| crystal | space group | method | volume [Å³ per atom] |
|---|---|---|---|
| Mg3Zn12GeSe16 | I-4m2 | r2SCANh | 23.9 |